Computed values

With HSE06, we obtain for the (001) surface of Fr4RbBr5 in Immm (12.8 Å film) a surface energy per unit area of 0.2 J m⁻². Calculations on a (112̄0) slab of Ga₄NP₃ in P3m1 (film 9.2 angstroms in thickness) with PBEsol yield a surface energy per unit area of 0.5 J m⁻². Calculations on a tin-on-titanium substitution (Sn_Ti) (site 3 of 4) in HfTi₄C₂N₃ in R3m (1 in every 16 substituted) with r2SCAN yield an energy of substitution of 6.4 eV. Calculations on a (1 0 0) slab of SrAu₂Sn₂ in P4/nmm (film 9.3 angstroms in thickness) with r2SCAN yield a theoretical energy gap of 0.0 eV. With HSEsol, we obtain for the neutral gold vacancy (V_Au) in LaPdAuSn₂ in P4/nmm (30-site supercell) an electronic density of states near the Fermi level (within about 0.4 eV) of 0.373 states/eV per atom. Calculations on lanthanum orthoantimonate in C2/c with PBEsol+D3(BJ) yield an electron band mass of 0.43 m_0. With r2SCAN, we obtain for a (1 0 1) slab of Au₄Al in I4/m (film 11.6 angstroms in thickness) a workfunction of 4.9 eV. Calculations on a (1 0 0) slab of HfNb₂Sn in P2₁/m (film 12.7 angstroms in thickness) with HSE12 yield a workfunction of 3.9 eV. With r2SCAN+D3(BJ), we obtain for a 2D slab of titanium monotelluride in P4/nmm (thickness of 3 layers) a workfunction of 3.8 eV. Calculations on Pb₂HgSnTe₄ in P2/m with HSE06 (remark: doubtful: it includes the strain energy of another functional's geometry) yield an E_f of -0.3 eV/atom. With HSE06, we obtain for a gold-on-zinc substitution (Au_Zn) (next to 4 Ag and 8 Zn) in Ag₄Zn₅ in I4/mmm (1 in every 15 substituted) (remark: doubtful) an electronic density of states near the Fermi level (within about 0.4 eV) of 0.224 states/eV per atom. With HSE06, we obtain for a (0 0 1) slab of Tl₆SePo₂ in C2/m (film 8.2 angstroms in thickness) (remark: doubtful: it includes the strain energy of another functional's geometry) a surface energy per unit area of 0.2 J m⁻².